First-principles data

When WMoSSe₃ (Pmn2₁, No. 31) is calculated with rVV10, the lattice parameter along the a axis is 3.318 angstrom, the unit cell dimension b is 5.745 angstrom and the c-axis length is 13.00 angstrom.